formula	case	method	remark	E(slab with both reactants co-adsorbed) − E(slab) − ΣE(isolated molecules) [eV]	energy of the separated products relative to the separated reactants for the best site found [eV]
α-SiO₂ (quartz) (101̄0) with 7.6 vicinal Si–OH per nm²	etch step (*O)Si(OH)3 + H2O(g) + H2O(g) → *OH + H2O(g) + Si(OH)4(g) (H2O breaking the last Si-O back bond, with a second H2O as the proton's relay; once the site has reacted with 2 H2O), cell area 1.31 nm²	r2SCAN+rVV10	not checked against measurements	-1.42	0.79